* TaWV₂S₈ (space group Pmm2): r²SCAN+D3(BJ) maximum first-shell V–neighbour separation r_max 2.401 angstrom